When HP3-silicon disulfide (+0.8% isotropic strain within the (001) plane) is calculated with GW (G0W0 from PBE), the calculated minimum direct energy gap is 4.778 eV.

When SnGe9Si2 (space group P3m1) (-1.2% isotropic strain within the (0001) plane) is calculated with DFT (PBEsol), the ΔE vs. the undeformed cell is 3.591 meV/atom and the average of the two in-plane principal stresses (tension taken as positive) is -1.885 GPa.

We ran PBE+D3(BJ) on ordered Al0.125In0.875P (space group P-6m2) and found that its volume is 27.7 Å3/atom.

We ran PBE+U on Ca2CoGaO5 (space group Ima2) and found that its net magnetic moment μ is 0.00 μB per atom.

We ran DFT-LDA on TiNbAl6 (space group C2/m) and found that its formation energy is -0.43 eV per atom.

When Li2MgPb (space group P63/mmc) is calculated with DFT (r2SCAN), the crystal density is 4.556 g cm⁻³, the average distance from each atom to its closest neighbor is 2.851 angstrom, the lattice parameter a is 4.869 angstrom, the cell length c is 8.714 angstrom and the mean distance between the lithium site and the 11 closest atoms is 3.118 angstrom.

When ordered Sc0.75Al0.25N (space group Cmmm) is calculated with DFT (PBE), the formation energy is -1.68 eV per atom.

When ordered Hg0.8Zn0.2S (space group R3m) (-1.6% isotropic strain within the (10-10) plane) is calculated with PBE+D3, the volume is 24.5 Å3/atom.

When ordered In0.25Ga0.75Se0.75S0.25 (space group P3m1) (+2.25% isotropic strain within the (0001) plane) is calculated with PBE+D3(BJ), the lattice parameter a is 3.878 angstrom, the cell length c is 15.70 angstrom, the crystal density is 4.815 g cm⁻³, the average distance from each atom to its closest neighbor is 2.513 angstrom, the smallest first-neighbour distance of gallium is 2.435 angstrom and the distance from gallium to the furthest atom in its first coordination sphere is 2.615 angstrom.

When Hf3Fe5B2 (space group P4/mbm) is calculated with DFT (PBE), the lattice parameter a is 8.963 angstrom and the cell length c is 3.032 angstrom.

When Ga6NP5 (space group C222) (+2.4% biaxial strain in the (001) plane) is calculated with GFN1-xTB (tight binding), the ΔE vs. the undeformed cell is 7.810 meV/atom and the average of the two in-plane principal stresses (tension taken as positive) is 2.439 GPa.

We ran optB88-vdW on ScVBr6 (space group P-31m) (ε_[1-100] = +2%, uniaxial) and found that its calculated band gap Eg is 0.00 eV.

When GeScGa3Te7 (space group P3m1) is calculated with DFT-LDA (remark: doubtful: it includes the strain energy of another functional's geometry), the formation energy is -0.38 eV per atom.

We ran DFT (PBE) on Mg2CdZn3O6 (space group P3m1) (+2% isotropic strain within the (11-20) plane) and found that its volume is 10.8 Å3/atom.

When InGaNSb (space group P3m1) is calculated with revTPSS (remark: doubtful), the Fermi-surface average of vF is 4.208 10⁵ m/s.

We ran SevenNet-l3i5 (machine-learned potential) on WSiC2 (space group P3m1) (-2.4% isotropic strain within the (0001) plane) and found that its ΔE vs. the undeformed cell is 19.20 meV/atom and its average of the two in-plane principal stresses (tension taken as positive) is -10.40 GPa.

We ran DFT (PBE) on Ag9InSnBi (space group P3m1) (+2% isotropic strain within the (0001) plane) and found that its strain component in the direction normal to (0001) is -2.212 %.

When ZrNbMoN3 (space group P21/m) (ε_[001] = +2%, uniaxial) is calculated with DFT (PBE), the near-Fermi-level density of states (DOS, window half-width ≈ 0.4 eV) is 0.224 states/eV per atom.

When Au2Pb (space group Fd-3m) (+1.6% isotropic strain within the (001) plane) is calculated with DFT (r2SCAN), the lowest zone-center optical phonon frequency (negative if imaginary) is -27.93 cm^-1.

We ran DFT (PBE) on ordered Sn0.5Si0.5O2 (space group P2) and found that its crystal density is 3.679 g cm⁻³, its average distance from each atom to its closest neighbor is 1.724 angstrom, its lattice parameter a is 5.853 angstrom, its b is 5.144 angstrom, its cell length c is 9.484 angstrom and its β angle of the conventional unit cell is 91.58 deg.

We ran MACE-MPA-0 (machine-learned potential) on Rh2NiAgAl12 (space group I4/mmm) (pressure: 8 GPa) and found that its volume is 14.4 Å3/atom.

When InAlTe3 (space group Cm) is calculated with PBE+D3(BJ), the crystal density is 6.005 g cm⁻³, the average distance from each atom to its closest neighbor is 2.772 angstrom, the lattice parameter a is 7.159 angstrom, the b is 4.109 angstrom, the cell length c is 9.862 angstrom and the β angle of the conventional unit cell is 90.15 deg.

Experimentally, unstrained SnO2 (cassiterite, P42/mnm) has a density of 6.99 g/cm³ (gem-quality mineral). Experimentally, unstrained SnO2 (tetragonal, P42/mnm) has a = 4.747, c = 3.191 Å. We ran DFT (PBEsol) on rutile stannic oxide (space group P42/mnm) (+2.4% isotropic strain within the (110) plane) and found that its lattice parameter a is 4.806 angstrom, its cell length c is 3.289 angstrom, its crystal density is 6.592 g cm⁻³, its average distance from each atom to its closest neighbor is 2.082 angstrom, its smallest first-neighbour distance of tin is 2.058 angstrom and its distance from tin to the furthest atom in its first coordination sphere is 2.121 angstrom.

We ran optB88-vdW on Ca3TiCAs2 (space group P-6m2) (remark: not the ground state) and found that its near-Fermi-level density of states (DOS, window half-width ≈ 0.2 eV) is 0.587 states/eV per atom, its near-EF spin polarization is 8.56 % and its maximum local spin moment is 0.698 μB.